DFT results

HSEsol gives LaIn15Te8Se16 (P1, #1) (no spin) a ρ_calc of 4.99 g cm⁻³. DFT (PBEsol) predicts that rock-salt HfN (Fm-3m) has a magnetic moment of 0.00 μB per atom.